Q: What does GGA-PBEsol give for Ca1 Ni1 O3 (I4/mcm, no. 140)?
A: The electronic DOS in a window of about ±0.2 eV centered on the Fermi energy is 0.958 states/eV per atom, the spin polarization near the Fermi level is -38.70 % and the highest spin magnetic moment among all atomic sites is 0.207 Bohr magnetons.

Q: What does r²SCAN give for a (001)-oriented N4 Sc1 Zr4 surface (I4/m, no. 87) (6.8 Å thick layer)?
A: The surface energy γ is 1.5 J/m2.

Q: What does r²SCAN give for Mg1 Si1 Te4 Tl2 (I4̄2m, no. 121)?
A: The average electron effective mass is 0.42 m_0.

Q: What does GGA-PBEsol give for a (100)-oriented Al1 In8 surface (I4/mmm, no. 139) (15.2 Å thick layer)?
A: The work function is 4.0 eV.

Q: What does GGA-PBEsol give for a (112̄0)-oriented Al3 Co1 Rh1 Ru1 surface (P3m1, no. 156) (4.1 Å thick layer)?
A: The magnetic moment is 0.2 μ_B/atom.

Q: What does GGA-PBEsol give for a Mg-on-Ge substitution (Mg_Ge) in half-Heusler TiPtGe (F4̄3m, no. 216) (1/8 substitution) (remark: doubtful: the moment doesn't fit the electron count, so bands are partly filled on this k-mesh)?
A: The total magnetic moment per cell is 1.785 Bohr magnetons and the highest spin magnetic moment among all atomic sites is 0.441 Bohr magnetons.

Task: estimate the revTPSS result for the (11-20) surface of Na4HgP2 (R-3m) (9.9 Å film).
Answer: electron affinity χ 2.5 eV

Q: What does HSE give for a Bi-on-Se substitution (Bi_Se) in ordered ZnS₀.₇₅Se₀.₂₅ (P6₃mc, no. 186) (1/6 substitution)?
A: The theoretical electronic gap between occupied and empty levels is 0.000 eV.

Task: estimate the MACE-MPA-0 (machine-learned potential) result for Mg4Ag4BiSb3 (I4mm).
Answer: transverse wave speed c_T in a polycrystalline solid 1.406 km s⁻¹ and Θ_D (elastic) 166.6 K

Q: What does r²SCAN+SOC give for a (112̄0)-oriented Ir1 Pd1 Ru1 surface (P3m1, no. 156) (4.1 Å thick layer) (remark: doubtful: it includes the strain energy of another functional's geometry)?
A: The surface energy γ is 2.7 J/m2.

Q: What does r²SCAN give for Te substituting for Se (next to 1 Ge and 1 Si) in SnGe2SiSe8 (P-4) (1 in 16)?
A: The lattice parameter a is 6.026 Å, the cell parameter along the c axis is 9.739 Å, the average distance from the dopant site to its 2 nearest neighbors is 2.541 Å and the per-atom volume change ΔV/V_0 is 2.050 %.

Q: What does GGA-PBEsol give for neutral antisite In on the Pt sublattice (In_Pt) in In1 Mg2 Pt1 Sr1 (I4mm, no. 107) (25-atom supercell, referenced to the pure elements)?
A: The formation energy is 1.3 eV.

Q: What does MS1 give for a (100)-oriented Bi1 Pd2 Sr1 surface (Pna2₁, no. 33) (11.6 Å thick layer)?
A: The electronic DOS in a window of about ±0.2 eV centered on the Fermi energy is 0.302 states/eV per atom.

Task: estimate the WC result for Ir8 O15 Se1 (R3, no. 146).
Answer: electronic DOS in a window of about ±0.4 eV centered on the Fermi energy 0.570 states/eV per atom

Q: What does vdW-DF-cx give for Al3 Cu3 Nb1 Ni3 Ti2 (Imm2, no. 44)?
A: The cell volume per atom is 13 Å^3/atom.

Task: estimate the rev-vdW-DF2 result for a Zr-on-Al substitution (Zr_Al) in purple plague (AuAl₂) (Fm3̄m, no. 225) (1/32 substitution) (remark: doubtful).
Answer: electronic DOS in a window of about ±0.4 eV centered on the Fermi energy 0.333 states/eV per atom

Q: What does HISS give for Cu3 Ga2 Sc1 (P6₃/mmc, no. 194)?
A: The electronic DOS in a window of about ±0.4 eV centered on the Fermi energy is 0.263 states/eV per atom.

Task: estimate the HSE12 result for a (010)-oriented Ga1 La2 Ni2 surface (C2/c, no. 15) (11.0 Å thick layer).
Answer: theoretical electronic band gap 0.0 eV

Task: estimate the r²SCAN+rVV10 result for Bi1 Ga1 Ge2 Te5 (R3m, no. 160).
Answer: heat of formation -0.1 eV per atom

Q: What does OFR2 give for Au1 K2 O2 Rb3 Te1 (Pmm2, no. 25)?
A: The cell volume per atom is 31 Å^3/atom.

Q: What does WC give for a (112̄0)-oriented Ag1 F2 H1 surface (R3̄m, no. 166) (9.2 Å thick layer)?
A: The electron affinity χ is 4.0 eV.

Task: estimate the EV93 result for hexagonal Gd2O3 (P-3m1).
Answer: highest spin magnetic moment among all atomic sites 6.751 Bohr magnetons

Q: What does r²SCAN give for a (0001)-oriented S4 Ta3 surface (P6₃/m, no. 176) (8.3 Å thick layer)?
A: The theoretical electronic band gap is 0.0 eV.

Q: What does rev-vdW-DF2 give for neutral interstitial Na (Naᵢ) in O3-NaTiS₂ (R3̄m, no. 166) (periodic cell with 28 atoms)?
A: The electronic DOS in a window of about ±0.4 eV centered on the Fermi energy is 0.576 states/eV per atom.

Task: estimate the GAM result for In substituting for Mg in BaMgGa (P4/nmm) (1 in 8).
Answer: substitutional energy -0.4 eV

Q: What does N12 give for Ca2AgInSe4 (I-42m)?
A: The C33 is 45.26 GPa, the C44 is 3.96 GPa, the max. Γ phonon freq. (computed cell) is 210.4 1/cm, the Hill-averaged Poisson ratio is 0.438, the longitudinal acoustic velocity (polycrystalline average) is 3.302 km s⁻¹ and the transverse wave speed c_T in a polycrystalline solid is 1.101 km s⁻¹.

Q: What does HSE give for Ba1 Ga1 In1 Pd1 (R3m, no. 160) (remark: doubtful: it includes the strain energy of another functional's geometry)?
A: The heat of formation is -0.6 eV per atom.

Task: estimate the AM05 result for Mg3 O8 V2 (Cmce, no. 64).
Answer: theoretical max. energy gap near E_F 3.370 eV and theoretical electronic gap between occupied and empty levels 3.370 eV
In the lab, it shows an optical gap of 3.85 eV (fundamental absorption boundary, optical absorption).

Q: What does MACE-MPA-0 (machine-learned potential) give for Al4 Rh1 Ru3 (P4/mmm, no. 123)?
A: The min. optical phonon freq. at Γ (imag. as negative) is 95.60 1/cm.

Task: estimate the MS-PBEl result for Mg1 Pd1 Pt4 Sb1 (P4/mmm, no. 123).
Answer: electronic DOS in a window of about ±0.4 eV centered on the Fermi energy 0.443 states/eV per atom

Task: estimate the HSE result for a (100)-oriented Ge1 Ni5 surface (C2/m, no. 12) (14.7 Å thick layer) (remark: doubtful: it includes the strain energy of another functional's geometry).
Answer: surface energy γ 1.7 J/m2

Q: What does GGA-PBEsol give for a (110)-oriented Au3 Ca2 Sr1 surface (P4/mmm, no. 123) (7.7 Å thick layer)?
A: The work function is 2.8 eV.